Q: What does DFT (r2SCAN) give for LiGe3SbTe5 (Cm)?
A: The net spin moment is 0.00 μ_B/atom.

Task: estimate the DFT (r2SCAN) result for TiGaO3 (P-3, #147).
Answer: net spin moment 0.00 μ_B/atom

Q: What does r2SCAN+D4 give for fluoranil (C6O2F4) (P2_1/c, #14)?
A: The net spin moment is 0.00 μ_B/atom.

Q: What does DFT (r2SCAN) give for SnTiS2 (R-3m, #166)?
A: The net spin moment is 0.00 μ_B/atom.